{"formula": "cuprite copper(I) oxide", "case": "Mo-for-Cu substitution (Mo_{Cu}), 1 in 32", "xc": "r²SCAN", "length of lattice vector a [angstrom]": 4.265, "avg. dopant–NN distance (2 neighbors) [angstrom]": 2.093, "lattice volume change on a per-atom basis [%]": 1.326}
{"formula": "normal spinel magnesium aluminum oxide", "case": "Mo-for-Al substitution (Mo_{Al}), 1 in 16", "xc": "r²SCAN", "net spin magnetization integrated over the cell [μ_B]": 3}